[r²SCAN+D3(BJ)-ATM] monoclinic Mg3Zn2O5 in C2/m: formation energy from the elements = -2.4 eV/atom